First-principles data

surface-hydroxylated bixbyite-structured In2O3(111) bearing 3.4 bridge-bonded OH per nm², surface In atom (bonded to 5 O, and to O of the adsorbate; 1.7 Å below the adsorbate-free surface's top heavy atom; one of 3 alike) beside the adsorbed product of the step OH* + MeSO3H → O3SMe* + H2O, coverage 0.56 per nm² by PBEsol ΔSCF on r2SCAN+rVV10 geometries (remark: its lab check passed, but had no case like this; its calibration, in a metal, may not carry over; the product may have lower forms) -> In 3d5/2 BE (vs. E_vac of the adsorbate-free surface, one-point calibration to experiment) 448.55 eV
bare amorphous InGaZnO4 substrate, In atom (bonded to 3 C, and to O of the surface) of intact adsorbed InEt3, coverage 0.86 per nm² by HSE06 ΔSCF on r2SCAN+rVV10 geometries (remark: its lab check passed, but had no case like this; one small patch, and a learned potential made the glass; its calibration, in a metal, may not carry over; at best metastable, as a reacted form is lower) -> In 3d5/2 BE (vs. E_vac of the adsorbate-free surface, one-point calibration to experiment) 449.56 eV
α-cristobalite SiO2(101) with 4.9 single silanols per nm², In atom (in C6H19HfInN3O2; bonded to 2 O and N, and to 2 O of the surface) of the adsorbed product of the step In-O-H* + Hf(NMe2)4 → In-O-Hf(NMe2)3* + HNMe2 (earlier: InMe3 binds at O-H and loses Me as CH4, then H2O replaces the grafted group's Me with OH, releasing CH4 (twice)), coverage 0.61 per nm² by r2SCAN ΔSCF on r2SCAN+rVV10 geometries (remark: its lab check passed, but had no case like this; its calibration, in a metal, may not carry over; the product may have lower forms) -> In 3d5/2 BE (vs. E_vac of the adsorbate-free surface, one-point calibration to experiment) 450.87 eV
clean (110)-oriented InP surface, surface In atom (bonded to 3 P, and to Cl of the adsorbate; 0.2 Å below the adsorbate-free surface's top heavy atom) beside reacted Cl2 (split into Cl (on In) and Cl (on P)), coverage 0.68 per nm² by PBEsol ΔSCF on r2SCAN+rVV10 geometries (remark: its lab check passed, but had no case like this; its calibration, in a metal, may not carry over; other products may be lower) -> In 3d5/2 BE (vs. E_vac of the adsorbate-free surface, one-point calibration to experiment) 449.13 eV